* Na₃Np₃ZrS₈ (No. 166): r2SCAN meta-GGA electron mass (in the ab plane) 0.34 m_e, electron mass (along c) 1.6 m_e
* CdPaBr6 (C2/m): r²SCAN+rVV10 electron mass (at 4° from [10−1]) 1.2 m_e, electron mass (at 4° from [101]) 1.7 m_e, electron mass (along b) 6.5 m_e